GGA-PBE run on Al3V3C4O4 (Pm) finished: DOS near EF (about ±0.4 eV) = 0.307 states/eV per atom, spin polarization around the Fermi energy = 58.38 %, largest local spin magnetic moment μ_spin = 0.927 μB
GGA-PBEsol run on NiCuSe2S2 (P2/m), (110) face, 8.7 Å film finished: workfunction = 5.0 eV
r²SCAN run on TaW (Cmmm), (100) face, 8.1 Å film finished: DOS near EF (about ±0.2 eV) = 1.016 states/eV per atom
GGA-PBEsol run on CoPt2Cu (Pmmm), (110) face, 6.5 Å film finished: average nearest-neighbor distance = 2.576 Å, distance between the top and bottom atomic planes of the slab = 4.392 Å, shortest interatomic distance = 2.556 Å
GGA-PBEsol run on ordered InAs0.4Sb0.6 (Cm), neutral missing In atom (site 5 of 5), 30-atom cell, from the pure elements (remark: doubtful) finished: energy of formation = 2.2 eV
GGA-PBEsol run on ZnSnAs2 (R3m), neutral As-on-Zn antisite, 28-atom cell, from the pure elements finished: energy of formation = 1.9 eV
PBEsol+D3 run on Cu4OSe (P-43m), (110) face, 6.6 Å film (remark: doubtful: it includes the strain energy of another functional's geometry) finished: γ_surf = 0.8 J/m^2
GGA-PBE run on LiAg (R-3m) finished: DOS near EF (about ±0.4 eV) = 0.289 states/eV per atom, direction-averaged Drude plasma frequency = 7.354 eV, in-plane Drude plasma frequency = 7.372 eV, ħω_p,c = 7.319 eV, ⟨ρλ⟩ (orientational average) = 10.16 10⁻¹⁶ Ω m², basal-plane ρλ = 10.09 10⁻¹⁶ Ω m²
DFT-LDA run on In2GaAs2Sb (P3m1) finished: DOS near EF (about ±0.4 eV) = 0.085 states/eV per atom
GGA-PBE run on IrPd2NiGe2 (P-4m2), (001) surface, 6.4 Å film finished: workfunction = 4.6 eV
PBE+D3(BJ) run on Bi3SbSe2Te4, neutral Te antisite on the Bi site (site 2 of 3) in a sheet, 20-atom cell, from the pure elements (remark: doubtful: it includes the strain energy of another functional's geometry) finished: energy of formation = 1.6 eV
GGA-PBE run on rucklidgeite (PbBi2Te4) (R-3m), sheet, 1 layer finished: EA = 3.7 eV
GGA-PBE run on YInAlN3 (P3m1), Zn-on-Al substitution, 1 in 9 finished: lattice parameter along the a axis = 3.279 Å, unit-cell edge length c = 7.845 Å, mean dopant–neighbour distance over the 6 closest atoms = 2.304 Å, ΔV/V (per-atom volumes) = 0.683 %
PBE+D3(BJ) run on ordered In0.75Ga0.25Se (Pm) finished: bulk modulus K = 28 GPa
HSE06@PBE run on ordered Sn0.5Ge0.5O2 (Cmmm), (010) face, 6.6 Å film finished: calculated E_gap = 2.9 eV
PBE+rVV10L run on Nb2VCN2 (I4/mmm), (001) face, 20.0 Å film finished: DOS near EF (about ±0.2 eV) = 0.543 states/eV per atom